r2SCAN+rVV10//rev-vdW-DF2 run on the reaction SiH3SiHSiH2* → SiH3SiH* + SiH2* on Co/Si-terminated CoSi2(110) (remark: the same calculation in rev-vdW-DF2 missed its lab check; the saddle has no imaginary mode on a rigid slab; the barrier may be too low, as DFT didn't follow the whole path) finished: reaction barrier measured from the adsorbed reactant = 0.24 eV
DFT-HSE06 run on Ni on W's site beside a vacancy of S in free-standing monolayer 2H-WS2 (remark: such values missed their lab check) finished: (2-/-) thermodynamic transition level above the valence band edge = 2.49 eV, (2-/-) thermodynamic transition level below the conduction band edge = -0.13 eV, ε(-1/-2) vs. vacuum = -3.62 eV
PBEsol ΔSCF on r2SCAN+rVV10 geometries run on α-cristobalite SiO2(101) surface with 4.9 single silanol groups per nm², F atom (in F4P; bonded to P; F-P 1.60 Å; one of 2 alike) of reacted PF5 (split into F4HOP (with OH from the slab, with no bond to the surface) and F (on Si)), coverage 0.61 per nm² (remark: not checked against measurements; other products may be lower) finished: F 1s core-electron binding-energy shift relative to molecular PF5 in the gas phase, F bound to P, mean over 5 atoms = -2.19 eV
DFT-PBEsol run on single Sn adatom on clean Si(100)-p(2×2) with buckled dimers (remark: the same calculation in r2SCAN+rVV10 missed its lab check on barriers; probably depends on the cell's size; assumes that the spin changes freely along the path) finished: ΔE_hop, second easiest direction = 0.526 eV
binary-encounter-Bethe (BEB) theory on G0W0 levels//ωB97X-D3(BJ) run on gaseous CrI, name: chromium monoiodide (remark: not checked against measurements) finished: total electron impact ionisation cross-section at 70 eV = 10.6 Å², total electron impact ionisation cross-section at 100 eV = 10.0 Å², total electron impact ionisation cross-section at 200 eV = 7.83 Å², total electron impact ionisation cross-section at 500 eV = 4.64 Å², total electron impact ionisation cross-section at 1000 eV = 2.83 Å²
r2SCAN ΔSCF on r2SCAN+rVV10 geometries run on clean GaN(10-10), O atom (in O4Ru; bonded to Ru, and to 2 Ga of the surface) of reacted RuO4 (split into O3Ru (on Ga and N) and O (on Ga)), coverage 1.01 per nm² (remark: not checked against measurements; other products may be lower) finished: initial-state contribution to the oxygen 1s chemical shift from oxygen bonded to ruthenium in RuO4 vapour = -2.74 eV
DFT-r2SCAN run on hafnium(IV) oxide (Pca2_1), complex of N on the O site and N on the O site, charge +3, at a 3-fold site of O and a 4-fold site of O, C1 symmetry, atom: the other of the defect's two N, with 1 N and 2 Hf as neighbours finished: largest eigenvalue of the on-site force-constant matrix (all other atoms held fixed) = 93.0 eV/Å², middle eigenvalue of the on-site force-constant matrix with all other atoms held fixed = 17.2 eV/Å², minimum principal value of the onsite force-constant tensor Φii (all other atoms clamped) = 5.33 eV/Å²
harmonic transition-state theory on rev-vdW-DF2 run on reaction Ru(PhEt)(chd)* → Ru(cyclo[C(CHCH3)CHCHCHCHCH])(chd)* + H* on Ru(10-11), PhEt: ethylbenzene, chd: 1,3-cyclohexadiene (remark: this method missed its lab check on barriers; an adsorbed state has a lower form, perhaps behind a barrier) finished: log10(k1/s⁻¹), forward step, T = 200 °C = 10.0, log10(k1/s⁻¹), forward step, T = 300 °C = 10.6, log10(k1/s⁻¹), forward step, T = 400 °C = 11.0
r2SCAN+rVV10 run on (100) LiF surface, ligand transfer F* + SiHCl(CH3)2 → H* + SiFCl(CH3)2, which hands H to a top Li atom (originally bonded to 5 F), 1.18 nm² cell (remark: this method missed its lab check on barriers; a lower path may exist; a surface atom is also pulled from its site; the product has a lower form; the saddle may be that of another motion) finished: largest cumulative energy rise from any state to a later one on the reaction and desorption pathway = 3.54 eV
r2SCAN+rVV10 run on (001) SnF4 surface, reaction Sn* + 4 F* + 4 CF3COOH(g) → Sn vacancy + Sn(CF3COO)4(g) + 4 HF(g) at a top Sn atom (originally bonded to 6 F), 1.65 nm² cell (remark: this method missed its lab check on which materials etch) finished: overall energy of reaction per atom etched = 4.22 eV
TASK run on O vacancy near the interface of HfO2/SiO2 on Si(001), 2.8 Å into the amorphous HfO2 from interface 3, the second interface of SiO2 with HfO2, at a site bonded to 4 Hf (remark: one site in one model; a metastable level in HSE06; the defect moves or rebonds away from this site; a nearby site is lower; a lower state of another sort isn't counted; a lower structure may be missing; the same calculation in HSE06 missed its lab check) finished: ε(+2/+1) − E_VBM, Si = 0.89 eV
DFT-r2SCAN run on C (Fd-3m), O on C's site next to Sn on C's site, in its lowest form at each charge finished: relaxation volume ΔV_rel of the 0 charge state = 18.3 Å^3, minimum dE_f/dε over defect orientations for biaxial tensile strain in the (001) plane, charge state 0 = -1079 meV/%, (dE_f/dε_∥)_max over orientations, (001) biaxial strain, tension positive, q = 0 = -606 meV/%, dE_f/dε for uniaxial stress ∥ [110] (ε > 0 in tension, q = 0, min. over orientations) = -625 meV/%, strain derivative of the defect formation energy for uniaxial stress along [110] (tensile strain positive), charge state 0, maximum over defect orientations = -190 meV/%
DD-PBE0 on HSE06 geometries run on HfZrO4 (Pc), Al on Hf's site next to F on O's site, polar orthorhombic phase, Hf and Zr in alternate (001) planes, charge -1, spin 1/2, on the O site with 2 Hf and 1 Zr at a mean 2.11 Å, about C1 symmetry, nucleus: Zr with 6 O at 2.05 to 2.25 Å and 1 F at 2.56 Å, with the most spin (remark: hardly checked against measurements for such a metal; much of the isotropic part may be the PAW potential's error; the isotropic part is numerically unsure by about 3 MHz; the orbital term is left out, and may be large; the isotropic part lacks core polarization) finished: isotropic hyperfine parameter a for zirconium-91 = 53.8 MHz
DFT-r2SCAN run on amorphous In-Ga-Zn oxide (In:Ga:Zn = 3:1:1), O atom (bonded to 4 In; 2.41 Å from the defect) at an O vacancy with one H 3.4 Å away (charge -1; as H on metal; the missing O was bonded to 2 In, 1 Ga and 1 Zn; the metals nearest to the vacant site are In at 1.9 Å, In at 1.9 Å, In at 2.5 Å, Zn at 2.5 Å and Ga at 3.3 Å) (remark: not checked against measurements; a learned potential made the glass; metals trap two of the electrons, and in HSE06 such forms are almost never as stable as charge +1; without the cell's charged background, about 0.2 eV higher per unit of positive charge; with the core hole its sign may differ) finished: O 1s binding energy shift in the initial-state approximation, relative to the O mean in the pristine film = 0.12 eV, defect-induced initial-state shift in the O 1s binding energy of the same atom = 0.01 eV
LC-ωPBE-D3(BJ)/SMD//B3LYP-D4 run on the aqueous oxidation of the Si-Ge bond of Si(OH)2F-GeH3 (a cluster model of SiGe) by peracetic acid, 3 further explicit waters, etchant at 1 mol/L, multistep oxidation (remark: this method missed its lab check) finished: G(reactant complex) − G(separated reactants) at 25 °C = 20.3 kJ/mol, ΔG at 25 °C from the separated reactants to the first transition state (Si–O bond formation with hydrogen transfer) = 50.3 kJ/mol, ΔG(separated reactants → intermediate adduct) at 25 °C = 53.2 kJ/mol, ΔG(isolated reactants → TS2) at 25 °C (Ge-O formation, Si-Ge and O-O cleavage and H transfer in TS2) = 85.8 kJ/mol, G(product complex) − G(separated reactants) at 25 °C = -455.5 kJ/mol
r2SCAN+rVV10//rev-vdW-DF2 run on reaction 5 Ti(C6H6)2(g) + 3 SiH4(g) → Ti5Si3(s) + 10 C6H6(g) + 6 H2(g) (remark: this method missed its lab check, putting depositions too far uphill) finished: ΔE_rxn (electronic) = -6.07 eV, reaction free energy at 200 °C with each gas at 1 bar = -10.83 eV, reaction free energy at 300 °C with each gas at 1 bar = -11.80 eV, reaction free energy at 400 °C with each gas at 1 bar = -12.78 eV
G0W0@ωB97X-D3(BJ)//ωB97X-D3(BJ) run on gaseous InMeI, name: iodo(methyl)indium (remark: not checked against measurements) finished: ionisation energy of occupied level 7, counted from the highest, degenerate levels grouped = 13.3 eV, ionisation energy of occupied level 8, counted from the highest, degenerate levels grouped = 14.4 eV, ionisation energy of occupied level 9, counted from the highest, degenerate levels grouped = 20.3 eV, ionisation energy of occupied level 10, counted from the highest, degenerate levels grouped = 22.1 eV, ionisation energy of occupied level 11, counted from the highest, degenerate levels grouped = 24.8 eV
HSE06 on r2SCAN+rVV10 geometries run on a free-standing (100) film of 6 cation layers cut from antipolar orthorhombic (Pbca) ZrO2, indexed on a 10.1 × 5.3 × 5.1 Å cell, with 1 × (O replaced by NH) on each face per 27 Å² cell (remark: not checked against measurements; the bare film is only metastable) finished: ΔE_rxn of the bare slab with NH3, evolving H2O, per O exchanged for NH (negative if exothermic) = 1.204 eV
RPBE ΔSCF on r2SCAN+rVV10 geometries run on bare TiN(100), C atom (in C4H10Ga; bonded to 2 H, C and Ga; one of 2 alike) of the adsorbed product of the step GaEt3 → GaEt2* + Et*, coverage 0.86 per nm² (remark: its lab check passed, but had no case like this; the product may have lower forms) finished: C 1s BE (vs. EF, one-point calibration to experiment) = 284.16 eV
r2SCAN+rVV10 run on hydroxylated h-La2O3(0001) with 10.0 OH nm⁻², Mo atom (bonded to 2 O and 2 Cl, and to 2 O of the surface) of intact adsorbed MoO2Cl2, coverage 0.83 per nm² (remark: one of several forms of this termination; the surface is metastable, as it has a lower form; partly dissociated, with a bond stretched by over 18%; a bond of the surface opens) finished: Mo-O bond length (min) = 1.71 Å, length of the longest molybdenum–oxygen bond = 1.73 Å, Mo-Cl bond length (min) = 2.37 Å, length of the longest molybdenum–chlorine bond = 2.68 Å, minimum Mo–O bond distance to the substrate = 1.86 Å, d_max(Mo–O_surf) = 2.43 Å
ωB97M-V//ωB97X-D3(BJ) run on gas-phase dissociation Pt(OH)(Me-amd)⁻ (rearranged) → Pt(Me-amd)⁻ (rearranged) + OH, Me-amd: N,N'-dimethylacetamidinato (remark: not checked against measurements) finished: energy of dissociation at 0 K = 4.09 eV
PBE0-D3(BJ)/SMD//B3LYP-D4 run on aqueous oxidation of the Si-Si bond of SiH(OH)-SiH2 in the ring SiH(OH)(SiH2)5 (a cluster model of amorphous silicon) by peracetic acid, 3 further explicit waters, etchant at 1 mol/L, multistep oxidation (remark: this method missed its lab check) finished: ΔG‡ at 25 °C (maximum rise in G from the reactants or any prior minimum) = 70.9 kJ/mol, lg(k/s⁻¹) per bond from Eyring theory at 25 °C and c(etchant) = 1 mol/L = 0.4
ωB97X-D3(BJ) run on gas-phase oxidative addition Rh(MeCp) + CH4 → RhH(MeCp)(CH3) finished: entropy of the transition state of step 2 in the 2-step triplet path relative to the isolated reactants at 298 K and 1 bar = -122.9 J/(mol K), zero-point vibrational energy contribution to the TS enthalpy for step 2 of 2 relative to the separated reactants, triplet path = -7.1 kJ/mol
DFT-PBEsol run on aluminum-doped wurtzite ZnO (4.17% of the cation sites) with 2.08% compensating cation vacancies, stress-free, one quasi-random Zn45Al2O48 cell (remark: the same calculation in r2SCAN+rVV10 missed its lab check; the gap is narrow, which makes responses unsure) finished: ε∞ perpendicular to c = 5.00, high-frequency dielectric constant parallel to the c axis = 5.04
DFT-PBEsol run on β-Si3N4(0001) with 6.0 NH2 and 6.0 NH per nm², band of the wag of CH2 bonded to C and Si (mixed with the bend of NH bonded to two Si; one mode per cell) at the reacting site after the step N-H* + Si(nPr)(OMe)3 → N-Si(nPr)(OMe)2* + MeOH, 1.5 nm² cell (remark: not checked against measurements; the product may have lower forms) finished: integrated IR absorption intensity per cell, polarised along the surface normal = 5.7 km/mol
HSE06 (partly with r2SCAN force constants) + T-matrix and Boltzmann transport run on rutile germanium(IV) oxide (P4_2/mnm), C on the O site, charge -1, 1 unpaired electron, no free-carrier scattering, 1e20 defects/cm³ (remark: the same calculation in r2SCAN missed its lab check on dopants that give free carriers; the defect's scattering is probably a little low; leaves out scattering by the defect's spin or reorientation) finished: κ_lat perpendicular to c at room temperature = 40.1 W/m·K, κph(300 K) along c = 64.5 W/m·K
DFT-PBEsol run on polar orthorhombic (Pca21) ZrO2 with La on 6.25% of the cation sites and compensating vacancies on 1.56% of the O sites, (111) film at -1% biaxial strain, one quasi-random Zr30La2O63 cell, uniform polarization reversal with oxygen crossing the cation planes, through Pbcm (remark: not checked against measurements) finished: polarization switching barrier = 121.9 meV per formula unit, energy difference between the reversed and initial states at fixed dopant positions = 7.5 meV per formula unit, Ps = ΔP/2 along the c axis = 64.7 μC/cm²
RPBE//rev-vdW-DF2 run on surface step MoBr4* + SiCl3* → MoBr3* + SiBrCl3* on the silicon-terminated (110) face of Mo5Si3 (remark: this method puts whole depositions too far uphill) finished: reaction energy with each species adsorbed separately = -0.87 eV
transition-state theory on r2SCAN+rVV10 run on hydroxylated β-Ga2O3(010), with 5.8 terminal OH and 5.8 bridging OH per nm², reaction O-GaEt2* + H2O2 → O-GaEt(OEt)* + H2O (oxidant's insertion; following O-H* + GaEt3 → O-GaEt2* + C2H6; the grafted Ga is bonded to one O and one OH of the surface), 1.37 nm² cell (remark: not checked against measurements; a higher saddle may lie on the way; a lower path may exist; a structure isn't fully relaxed; the barrier may be largely the molecule's release from another site) finished: log10 of the reaction rate per free site in s⁻¹ from the gas at 1 Torr and 300 °C = 1.1, log10 of the reaction rate per free site in s⁻¹ from the gas at 1 Torr and 400 °C = 1.2, log10 k_ads→TS (k in s⁻¹) at 100 °C = -2.4, log10 k_ads→TS (k in s⁻¹) at 200 °C = 0.9, log10 k_ads→TS (k in s⁻¹) at 300 °C = 3.1, log10 k_ads→TS (k in s⁻¹) at 400 °C = 4.6
r2SCAN+rVV10 run on Ti(NMe2)4 adsorbed on hydroxylated bixbyite In2O3(111), with 3.4 bridging OH per nm², coverage 0.56 per nm², intact (remark: a bond of the surface opens) finished: shortest adsorbate–surface N–In distance = 2.40 Å, shortest adsorbate–surface Ti–O distance = 2.01 Å, largest Ti-N bond length change upon adsorption = 0.238 Å, largest C-N bond length change upon adsorption = 0.038 Å, largest C-H bond length change upon adsorption = -0.011 Å
PBE0-D3(BJ)/SMD//B3LYP-D4 run on aqueous acid hydrolysis with H3O⁺ of the Hf–O bond of Hf(OSiH3)2(OH)–OSiH3 (cluster model of Hf silicate), 3 further explicit waters, etchant at 1 mol/L, hydrolysis (remark: this method missed its lab check; the change with temperature is unreliable; the metal has fewer neighbors than in many solids, so may react far more easily than its film; the metal may hold too few waters; ωB97M-V's barriers on metals are below measured ones; forms with a further bridge, which can be much lower, were left out) finished: lg(k/s⁻¹) per bond from Eyring theory at 80 °C and c(etchant) = 1 mol/L = 3.1, lg(k/s⁻¹) per bond from Eyring theory at 160 °C and c(etchant) = 1 mol/L = 4.8
DD-r2SCAN run on wurtzite aluminium nitride, As on the N site, net spin 2 μB at charge +2 and 1 μB at charge +1 (remark: the spin is unsure; such values missed their lab check) finished: PL band width W(0 K) for electron capture by the +2 state = 0.51 eV